Calculated properties

Compound & Space group & System & Method & Remark & Result \\
\hline
N dopant at the O site of amorphous Ga-Zn-O with cation ratio Ga:Zn = 1:1 & - & mean value over the sites & HSE06 & a learned potential made the glass; not checked against measurements, and a related check on crystals missed; a single hole may be bound too weakly & charge-state transition level (+/0) under the CBM 1.59 eV; charge-state transition level (0/-) under the CBM 1.24 eV; charge-state transition level (+/0) referenced to the VBM 1.35 eV; charge-state transition level (0/-) referenced to the VBM 1.70 eV \\
amorphous indium zinc oxide (In:Zn = 5:1 in atomic ratio) with interstitial oxygen & - & where the defect of charge 0 is a peroxide species, each O coordinated to Zn and In, the first at 1.95 and 2.36 Å, the second at 2.12 and 2.15 Å, respectively & HSE06 & a learned potential made the glass; not checked against measurements, and a related check on crystals missed; the RPA puts such levels lower in energy; one site in one model; includes a lasting rearrangement of the glass & charge-state transition level (0/2-) under the CBM 0.43 eV \\
amorphous indium titanium oxide (In:Ti = 5:1 in atomic ratio) with interstitial hydrogen & - & average over samples & HSE06 & a learned potential made the glass; not checked against measurements; the RPA puts such levels lower in energy; single trapped electrons weren't searched, and may be lower in hybrids & (+1/-1) transition level below the conduction band minimum (most stable site for each charge state, hydride only for charge -1) -0.90 eV; E_C − ε(+1/-1) with each charge state at its lowest-energy site -0.50 eV \\
oxygen vacancy in amorphous indium–tin oxide (In:Sn atomic ratio 9:1) & - & averaged over 4 sites with 3 In and 1 Sn around the O site & HSE06 & a learned potential made the glass; not checked against measurements; the RPA puts such levels lower in energy; some of its traps are shallow in r2SCAN, and may ionise in a larger cell; leaves out sites that trap nothing; at some sites another trap is over 1 eV lower & charge-state transition level (2+/0) under the CBM -0.76 eV \\
amorphous indium silicon oxide (In:Si = 14:1 in atomic ratio) with interstitial hydrogen & - & sample #6, 152 atoms & HSE06 & a learned potential made the glass; not checked against measurements; the RPA puts such levels lower in energy; the trap may ionise in a larger cell & E_C − ε(+1/-1) with each charge state at its lowest-energy site -1.06 eV \\
amorphous gallium zinc oxide (Ga:Zn = 2:1 in atomic ratio) with interstitial oxygen & - & site stable as a peroxide ion at charge 0, where one O sits 1.96 Å from Ga and 2.02 Å from Zn and the other 1.98 Å from Zn and 1.98 Å from Ga & HSE06 (relaxed in HSE06) & a learned potential made the glass; not checked against measurements, and a related check on crystals missed; the RPA puts such levels lower in energy; one site in one model; includes a lasting rearrangement of the glass & charge-state transition level (0/2-) under the CBM 1.68 eV \\
F occupying the oxygen site in underdense a-InGaZnO4 (ρ = 5.24 g cm⁻³) & - & O site, first shell in the undefected cell: 2 Zn at 1.99, 2.00 Å + 2 In at 2.05, 2.16 Å & r²SCAN & a learned potential made the glass; not checked against measurements; one site in one model; one of its charges may have a lower form; in a larger cell the conduction band may take its electrons; the ion has left its site, so it's more like an interstitial near a neutral vacancy; includes a lasting rearrangement of the glass & charge-state transition level (+/-) under the CBM -0.81 eV \\
interstitial O in amorphous In-Ga-Zn oxide (In:Ga:Zn = 2:1:2) & - & at a site where it rests at charge 0 as a peroxide ion, with O bonded to Ga at 2.12 Å, In at 2.23 Å, and O bonded to Ga at 1.94 Å, Zn at 1.97 Å & r²SCAN & a learned potential made the glass; not checked against measurements, and a related check on crystals missed; a single hole may be bound too weakly; one site in one model; includes a lasting rearrangement of the glass & charge-state transition level (0/-) under the CBM 0.70 eV; charge-state transition level (-/2-) under the CBM 0.96 eV; charge-state transition level (0/-) referenced to the VBM 0.55 eV; charge-state transition level (-/2-) referenced to the VBM 0.30 eV \\
Cl dopant at the O site of amorphous Ga-Zn-O with cation ratio Ga:Zn = 1:2 & - & site: O, original bonds: O–Ga 1.86 Å, O–Ga 1.88 Å, O–Zn 1.96 Å & r²SCAN & a learned potential made the glass; not checked against measurements; one site in one model; in a larger cell the conduction band may take its electrons; includes a lasting rearrangement of the glass & charge-state transition level (+/-) under the CBM -0.64 eV \\
interstitial O in amorphous In-Zn oxide (In:Zn = 1:1) & - & at a site where it rests at charge 0 as a peroxide ion, with O bonded to Zn at 1.99 Å, In at 2.13 Å, Zn at 2.46 Å, and O bonded to Zn at 1.94 Å, In at 2.42 Å & HSE06 (relaxed in HSE06) & a learned potential made the glass; not checked against measurements, and a related check on crystals missed; one site in one model; a lower form of another sort isn't counted & charge-state transition level (0/-) under the CBM 0.47 eV; charge-state transition level (0/-) referenced to the VBM 1.49 eV \\
H_i in a-In-Al-Zn-O (In:Al:Zn = 3:1:2) & - & sample #3, 154 atoms & HISS & a learned potential made the glass; not checked against measurements & (+1/-1) transition level below the conduction band minimum (most stable site for each charge state, hydride only for charge -1) -0.66 eV; E_C − ε(+1/-1) with each charge state at its lowest-energy site -0.45 eV \\
Cl on O's site in amorphous In-Ga oxide (In:Ga = 1:5) & - & at an O site originally bonded to Ga at 1.87 Å, Ga at 1.91 Å, Ga at 1.92 Å & DD-PBE0 & a learned potential made the glass; not checked against measurements; one site in one model; one of its charges may have a lower form; includes a lasting rearrangement of the glass & charge-state transition level (+/-) under the CBM -0.55 eV \\
H_i in a-In-Sn-Zn-O (In:Sn:Zn = 4:1:1) & - & sample #6, 150 atoms & HSE06 & a learned potential made the glass; not checked against measurements; the RPA puts such levels lower in energy & (+1/-1) transition level below the conduction band minimum (most stable site for each charge state, hydride only for charge -1) -1.52 eV; E_C − ε(+1/-1) with each charge state at its lowest-energy site -1.01 eV \\
Pt_Mo point defect in suspended monolayer 2H-MoSe2 & - & - & rev-vdW-DF2 & such values missed their lab check & charge-state transition level (0/-) under the CBM 0.44 eV \\
O_i in a-In-Ga-Zn-O (In:Ga:Zn = 3:1:2) & - & where the defect of charge 0 is a peroxide species, first O coordinated to Ga at 1.86 Å and In at 2.27 Å, second to Zn at 2.02 Å and In at 2.32 Å & r²SCAN & a learned potential made the glass; not checked against measurements, and a related check on crystals missed; a single hole may be bound too weakly; one site in one model & charge-state transition level (0/-) under the CBM 0.23 eV; charge-state transition level (0/-) referenced to the VBM 0.98 eV \\
H_O in a-InSnO (In:Sn = 5:1) & - & mean value over the sites & HSE06 (relaxed in HSE06) & a learned potential made the glass; not checked against measurements; the RPA puts such levels lower in energy; some of its traps are shallow in r2SCAN, and may ionise in a larger cell; leaves out sites that trap nothing; at some sites another trap is over 1 eV lower & charge-state transition level (+/-) under the CBM -1.19 eV; E_C − ε(+1/-1) after any downhill hop in each charge state -1.40 eV \\
amorphous indium gallium oxide (In:Ga = 2:1 in atomic ratio) with interstitial oxygen & - & where the defect of charge 0 is a peroxide species, first O coordinated to Ga at 2.07 Å and In at 2.31 and 2.55 Å, second to In at 2.14 and 2.19 Å & DD-PBE0 & a learned potential made the glass; not checked against measurements, and a related check on crystals missed; a single hole may be bound too weakly; one site in one model & charge-state transition level (0/-) under the CBM 0.70 eV; charge-state transition level (0/-) referenced to the VBM 2.52 eV \\
ferroelectric lithium metaniobate & R3c, rhombohedral & substitutional Si impurity at the O site (SiO) & DD-RSH-CAM & - & charge-state transition level (+/-) under the CBM 0.71 eV \\
O2 interstitial in amorphous In-Ga oxide with a cation ratio of In:Ga = 3:1 & - & mean of void-adjacent sites & HISS & a learned potential made the glass; not checked against measurements, and a related check on crystals missed & charge-state transition level (0/2-) under the CBM 0.90 eV; charge-state transition level (0/-) under the CBM 1.15 eV; charge-state transition level (-/2-) under the CBM 0.69 eV \\
amorphous gallium zinc oxide (Ga:Zn = 1:5 in atomic ratio) with interstitial hydrogen & - & sample #2, 150 atoms & r²SCAN & a learned potential made the glass; not checked against measurements; the RPA puts such levels lower in energy & (+1/-1) transition level below the conduction band minimum (most stable site for each charge state, hydride only for charge -1) -0.75 eV; E_C − ε(+1/-1) with each charge state at its lowest-energy site -0.75 eV \\